Simulation summary

According to DFT (r2SCAN), Zn substituting for Hg in Cu2HgSiSeTe3 [Cm] (1 in 4) has a ΔE_sub of -0.64 eV.

According to optB88-vdW, a Ca-for-Y substitution (CaY) in M'-yttrium tantalate (sublattice concentration 1/4) (remark: doubtful: it includes the strain energy of another functional's geometry) has a ΔE_sub of 4.03 eV.

At the hybrid DFT (HSE06) level, In substituting for Sn (site 1 of 4) in Sn2Si3 [Cm] (1 in 12) (remark: doubtful: it includes the strain energy of another functional's geometry) shows a ΔE_sub of 0.36 eV.

At the hybrid DFT (HSE06) level, Ge substituting for P (site 3 of 6) in In5Al2NP6 [P1] (1 in 12) shows a ΔE_sub of 2.41 eV.